First-principles data

1. Na3Ca2TaO6 (C2/m): r²SCAN shifted to the HSE06 gap refractive index in the long-wavelength limit 1.81, ε_∞ 3.26, refractive index n (λ = 589 nm) 1.84, optical anisotropy Δn in the long-wavelength limit 0.052, birefringence Δn at 589 nm 0.055, Abbe no. 39
2. Y3PtCu3 (Imm2): DFT (r2SCAN) formation enthalpy -0.50 eV/atom